Interstitial F next to interstitial O in diamond cubic Si (Fd-3m) (net spin 1 μB at charge 0 and 0 μB at charge -1, in a metastable form at charge 0) was studied in DFT-HSE06 (remark: one charge is never the lowest (negative U); such barriers missed their lab check, and real ones can be far lower), where its classical e⁻ capture barrier (CCD curve crossing, q_initial = 0) equals 0.12 eV.
Within DFT-HSE06, H_i–Li_Ga in β-gallia (Ga site with 4 O ligands, mean bond length 1.84 Å, net spin moment 1 μB when the charge is +2 and 2 μB when it is +1) (remark: the same atoms are lower as another defect; the carrier changes its orbital on the way; the host also self-traps holes; from an extrapolated curve; such barriers missed their lab check, and real ones can be far lower) is found to have a classical barrier to hole trapping by the defect in charge state +1, from configuration-coordinate curves of 0.71 eV.
Within DD-r2SCAN, Li_Ga–Al_Ga in gallium(III) nitride (total magnetization (μB): 1 for q = -1, 0 for q = -2) (remark: such barriers missed their lab check, and real ones can be far lower) is found to have a classical e⁻ capture barrier (CCD curve crossing, q_initial = -1) of 0.59 eV, a Marcus barrier height for electron trapping at the defect with charge -1 of 0.74 eV and a hole capture barrier from Marcus theory (initial charge state -2) of 0.16 eV.
Mg_Si–Mg_Si in 4H-carborundum (hexagonal and quasi-cubic Si sites, net spin 2 μB at charge 0 and 3 μB at charge -1, metastable configuration at charge -1) was studied in DD-r2SCAN (remark: the spin is unsure; may be a broken-symmetry spin state; from an extrapolated curve; such barriers missed their lab check, and real ones can be far lower), where its classical barrier to hole trapping by the defect in charge state -1, from configuration-coordinate curves equals 0.34 eV.
Vac_As–C_As in gallium(III) arsenide (total magnetization (μB): 1 for q = -1, 0 for q = -2) was studied in HISS (remark: one charge is never the lowest (negative U); the pair isn't bound at some charges; one vibration describes it poorly; such barriers missed their lab check, and real ones can be far lower), where its classical e⁻ capture barrier (CCD curve crossing, q_initial = -1) equals 0.05 eV.
The point defect Re_Ti in rutile titania (total magnetic moment 1 μB for q = +2 and 2 μB for q = +1, metastable configuration at q = +1) was studied in DFT-r2SCAN (remark: depends on the cell's size; from an extrapolated curve; such barriers missed their lab check, and real ones can be far lower), where its classical e⁻ capture barrier (CCD curve crossing, q_initial = +2) equals 0.00 eV and its Marcus barrier height for electron trapping at the defect with charge +2 equals 0.00 eV.
The point defect C_O in sapphire (aluminium oxide) (total magnetization (μB): 0 for q = +2, 1 for q = +1) was studied in DFT-r2SCAN (remark: it has rearranged away from the named sites; a lower electronic state was found; one charge is never the lowest (negative U); such barriers missed their lab check, and real ones can be far lower), where its classical barrier to hole trapping by the defect in charge state +1, from configuration-coordinate curves equals 0.00 eV.